Computed values

## PtZr2S6 (space group P-31m)
HSE06+D3 results
calculated minimum direct band gap: 2.264 eV
median optical transition energy: 4.917 eV

## Mg2ZnCdO4 (space group P1), Cm order
r²SCAN results
ρ: 5.777 g/cm3
average distance from each atom to its closest neighbor: 2.116 Å

## ordered Mg0.5Zn0.5Ag (space group P4/mmm), using the MgAg2Sn cell parameters
r²SCAN results
average distance from each atom to its closest neighbor: 3.007 Å
mean distance between the zinc site and the 12 closest atoms: 3.017 Å

## ZnMg3Se3Te (space group Pmm2)
mTASK results
calculated minimum direct band gap: 3.718 eV

## Zr2N2O (space group I4/mmm), biaxially strained by +2% in the (100) plane
DSH results
calculated minimum direct band gap: 3.626 eV

## Cu3Ti2 (space group P4/nmm), +3.38% shear, axes [100] and [001]
r²SCAN results
magnetic moment: 0.08 μ_B/atom

## Hg2Ge2PAs3 (space group C2), +1% biaxial strain parallel to (001), zero out-of-plane strain
r²SCAN results
energy difference ΔE with respect to the unstrained lattice: 2.114 meV/atom
mean biaxial stress (tension positive): 1.458 GPa

## Co6Nb6Ta (space group R-3m), biaxially strained by -0.75% in the (10-10) plane
SevenNet-l3i5 (machine-learned potential) results
energy difference ΔE with respect to the unstrained lattice: 1.312 meV/atom
mean biaxial stress (tension positive): -1.949 GPa